First-principles data

HSE06 gives LiCaCO3F [P-6m2, No. 187] a density of 2.275 g/cm³, a mean distance to the nearest neighbour of 1.723 Å, a lattice constant a of 4.996 Å, a lattice constant c of 4.257 Å and a mean distance from the Li site to its 9 nearest neighbours of 2.736 Å.
r2SCAN predicts that Y2RuSi [P4/mmm, No. 123] has a density of 6.153 g/cm³, a mean distance to the nearest neighbour of 2.981 Å, a lattice constant a of 3.515 Å, a lattice constant c of 6.707 Å and a mean distance from the Si site to its 14 nearest neighbours of 3.216 Å.